Calculations on CoNbO4 (C2/m) (element: Nb) with r2SCAN meta-GGA yield a mean screening shift of Nb 3d5/2 of 1.52 eV. With r2SCAN meta-GGA, we obtain for ordered Ta₀.₄Nb₀.₆ (Fmmm, no. 69) (element: Nb) a mean screening shift of Nb 3d5/2 of -0.01 eV.